Computed values

Compound; Symmetry; Case; Method; Remark; Result
uranium copper antimonide UCuSb2; #129; (100) surface plane, 8.6 Å thick film; PBEsol; -; WF 4.04 eV
PdTl2Br2Cl4; #139; -; PET-MAD-S 1.6 (machine-learned potential); -; bulk modulus K 18 GPa
TiMo2Al8; Cm; neutral Al vacancy (site 8 of 8), 33-atom cell; r2SCAN; -; "average outward displacement of the defect's nearest neighbors -0.034 angstrom; largest host-atom relaxation distance 0.178 angstrom"
Rb2KCoH6; Fm-3m; -; PBEsol; -; lowest zone-centre optic mode frequency (negative when imaginary) 86.51 1/cm
rubidium gold oxide Rb5Au3O2; #55; (100) surface plane, 7.3 Å thick film; HSE06; -; conduction band minimum below the vacuum level 1.57 eV
Sc5Si2Sb; #69; neutral Si-on-Sb antisite defect (Si_Sb), 32-site supercell; LDA; -; electronic density of states near the Fermi level (within about 0.4 eV) 1.220 states/eV per atom
silver permanganate; #14; (010) surface plane, 4.2 Å thick film; r2SCAN+rVV10; doubtful: it includes the strain energy of another functional's geometry; specific surface energy 0.38 J m⁻²
KZrSe2F; P21/m; -; SevenNet-l3i5+D3(BJ) (machine-learned potential); -; lowest zone-centre optic mode frequency (negative when imaginary) 30.50 1/cm
Mg2ZnCd2HgTe6; #8; -; PBEsol; -; "directionally averaged hole effective mass (harmonic mean) 0.236 m₀; excess enthalpy over a mechanical mixture of Cm Mg3Cd2HgTe6 and Cm Zn3Cd2HgTe6 3.809 meV/atom"
palladium gold antimonide PdAuSb2; #164; (10-10) surface plane, 14.7 Å thick film; r2SCAN; -; WF 4.64 eV
Ir-Rh-Ga compound Ir2RhGa6; #164; neutral Ir monovacancy (V_Ir), 36-site supercell; LDA; -; electronic density of states near the Fermi level (within about 0.4 eV) 0.431 states/eV per atom
Li2TlAsS4; #121; (100) surface plane, 16.5 Å thick film; HSE12+SOC; -; conduction band minimum below the vacuum level 3.90 eV
magnesium thallium fluoride MgTlF3; #221; Cd at the Tl position (Cd_Tl), 1-in-8 replacement; PBEsol; -; "net spin magnetic moment per cell 1 μ_B; maximum spin magnetic moment on a single atom 0.486 μ_B"
Au-Ga-Sn compound Au2Ga2Sn; #194; Si at the Ga position (Si_Ga), 1-in-12 replacement; LDA; -; electronic density of states near the Fermi level (within about 0.4 eV) 0.331 states/eV per atom
Pt-Sn compound Pt2Sn3; #194; Cu at the Pt position (Cu_Pt), x_Cu = 25%; LDA (VWN); -; electronic density of states near the Fermi level (within about 0.4 eV) 0.342 states/eV per atom
WVS2Se2; #1; -; r2SCAN+D3(BJ); -; electronic density of states near the Fermi level (within about 0.4 eV) 0.496 states/eV per atom